B3LYP-D4/C-PCM with no outer waters predicts that the [B(C2H4NO2)(OH)3]⁻ anion in water (tetrahedral, singlet, ligand bound by 1 amine N; ligand, in any protonation state: glycinate) has a r(B–N_amine) of 1.688 angstrom, a smallest B–O bond length to a hydroxido ligand of 1.438 angstrom and a longest B–OH bond of 1.454 angstrom.